Simulation summary

When a neutral Cu_i center in trigonal Li2ZrF6 (27-atom supercell, elemental reference states) is calculated with TPSS (remark: doubtful: it includes the strain energy of another functional's geometry), the formation enthalpy is 5.22 eV.
We ran PBEsol on a neutral Va_Si center (next to 4 Si, 6 Ti and 2 V) in Ti5V3Si8 (titanium vanadium silicide) [No. 65] (32-atom supercell, elemental reference states) and found that its formation enthalpy is 2.22 eV.
We ran PET-OMat-S (machine-learned potential) on a neutral v_Cu center (site 2 of 2) in kesterite-type Cu2ZnSnS4 (32-atom supercell, elemental reference states) and found that its formation enthalpy is 0.64 eV.
We ran PET-MAD-S 1.6 (machine-learned potential) on a neutral S_i center in PbSnS2 (lead tin sulfide) [No. 166] (28-atom supercell, elemental reference states) and found that its formation enthalpy is 1.07 eV.
When a neutral As interstitial in Al4P3As [Cm] (48-atom cell, from the pure elements) is calculated with revTPSS (remark: doubtful: it includes the strain energy of another functional's geometry), the formation enthalpy is 3.48 eV.
When a neutral Te vacancy (site 6 of 6) in BiSb3Te6 [Cm] (30-atom cell, from the pure elements) is calculated with PBEsol+D3(BJ) (remark: doubtful: it includes the strain energy of another functional's geometry), the formation enthalpy is 2.17 eV.
We ran PBEsol on a neutral Co vacancy in VCo2Al [Fm-3m] (32-atom cell, from the pure elements) and found that its formation enthalpy is 1.35 eV.
When a neutral Si_Ge center in ordered CoGe0.25Si0.75 [No. 146] (32-atom supercell, elemental reference states) is calculated with PET-OMat-S (machine-learned potential), the formation enthalpy is -0.95 eV.
We ran r²SCAN on a neutral v_O center in Sc2MgO4 (scandium magnesium oxide) [No. 227] (28-atom supercell, elemental reference states) (remark: doubtful: it includes the strain energy of another functional's geometry) and found that its formation enthalpy is 7.21 eV.
When a neutral Si_i center in Si3CGe2 [No. 156] (24-atom supercell, elemental reference states) is calculated with PBEsol, the formation enthalpy is 0.46 eV.
When a neutral Pd_Fe center (next to 4 Co, 4 Fe, 2 Ni and 2 Pd) in Fe-Co-Pd-Ni compound Fe6Co3PdNi2 [No. 65] (24-atom supercell, elemental reference states) is calculated with MACE-MPA-0 (machine-learned potential), the formation enthalpy is 0.07 eV.
We ran LAK on a neutral v_Si center in SnSi2O6 [No. 15] (36-atom supercell, elemental reference states) (remark: doubtful: it includes the strain energy of another functional's geometry) and found that its formation enthalpy is 15.71 eV.
We ran optB88-vdW on a neutral v_Te center (site 3 of 4) in WTiMo2Te8 (tungsten titanium molybdenum telluride) [No. 8] (24-atom supercell, elemental reference states) (remark: doubtful: it includes the strain energy of another functional's geometry) and found that its formation enthalpy is 2.96 eV.
We ran SevenNet-l3i5 (machine-learned potential) on a neutral Mg vacancy (site 2 of 3) in MgZnO2 [C2] (36-atom cell, from the pure elements) and found that its formation enthalpy is 7.81 eV.
We ran PET-OMat-S (machine-learned potential) on a neutral v_Rh center in Nb-Rh compound Nb3Rh [No. 223] (in the rhodium-rich limit, using a cell of 32 atoms) and found that its formation enthalpy is 4.10 eV.
When a neutral v_Se center in orthorhombic PdSe2 (in the palladium-rich limit, using a cell of 24 atoms) is calculated with optB88-vdW (remark: doubtful: it includes the strain energy of another functional's geometry), the formation enthalpy is 0.87 eV.